DFT results

Calculations on the reaction BN* → B* + N* on Al/Ir-terminated IrAl(110) with rev-vdW-DF2 yield a length of the breaking B-N bond in the transition state of 2.19 Å, a ν‡ (magnitude of the imaginary frequency, fixed slab) of 306 cm⁻¹, a transition-state net Bader charge of the adsorbate of -1.33 e and a ZPVE correction to the forward barrier height of -0.06 eV.

Calculations on BN(CH₃)₂* dissociation to N(CH₃)₂* + B* at the (110) surface of molybdenum with rev-vdW-DF2 yield a length of the breaking B-N bond in the transition state of 2.34 Å, a ν‡ (magnitude of the imaginary frequency, fixed slab) of 263 cm⁻¹, a transition-state net Bader charge of the adsorbate of -0.86 e and a ZPVE correction to the forward barrier height of -0.07 eV.

With rev-vdW-DF2, we obtain for *BH₂N(C(CH₃)(NCH₃))(CH₃) → *Me-amd + *BH₂ over Rh(111) (Me-amd: N,N'-dimethylacetamidinate) a length of the breaking B-N bond in the transition state of 2.25 Å, a ν‡ (magnitude of the imaginary frequency, fixed slab) of 213 cm⁻¹, a transition-state net Bader charge of the adsorbate of -0.11 e and a ZPVE correction to the forward barrier height of -0.05 eV.

With rev-vdW-DF2, we obtain for *BHN(C(CH₃)(NCH₃))(CH₃) → *Me-amd + *BH over Ir(111) (Me-amd: N,N'-dimethylacetamidinate) a length of the breaking B-N bond in the transition state of 2.09 Å, a ν‡ (magnitude of the imaginary frequency, fixed slab) of 296 cm⁻¹, a transition-state net Bader charge of the adsorbate of 0.14 e and a ZPVE correction to the forward barrier height of 0.02 eV.